Simulation summary

compound  method  remark  separation energy [J m-2]
symmetrical tilt grain boundary (30$\bar{3}$4)[1$\bar{2}$10] in hcp hafnium  r²SCAN  not checked against measurements  3.31